Simulation summary

monoclinic V₃O₄F₂ (space group Pc, monoclinic) by r2SCAN+U -> effective density of valence states at 300 K 5.5e+20 per cm³, distance to the next valence band of its spin 0.00 eV, distance to the valence top of the other spin 2.17 eV
trigonal GdY₂N₃ (space group P3̄m1, trigonal) by r²SCAN -> effective density of valence states at 300 K 1.4e+19 per cm³, distance to the next valence band of its spin 0.00 eV, distance to the valence top of the other spin 0.40 eV
Na5GdMo4O16 (space group I41/a) by r²SCAN -> effective density of valence states at 300 K 8.6e+20 per cm³, distance to the next valence band of its spin 0.00 eV, distance to the valence top of the other spin 0.02 eV
monoclinic Ca₄ZnFe₃Si₈O₂₄ (space group P2, monoclinic) by r2SCAN+U -> effective density of valence states at 300 K 4.6e+20 per cm³, distance to the next valence band of its spin 0.14 eV, distance to the valence top of the other spin 0.11 eV
tetragonal Cs₂RhF₆ (space group I4/mmm, tetragonal) by r²SCAN -> effective density of valence states at 300 K 2.8e+21 per cm³, distance to the next valence band of its spin 0.00 eV, distance to the valence top of the other spin 0.27 eV
orthorhombic BaYFeO₄ (space group Pnma, orthorhombic) by r2SCAN+U -> effective density of valence states at 300 K 1.6e+20 per cm³, distance to the next valence band of its spin 0.00 eV, distance to the valence top of the other spin 0.21 eV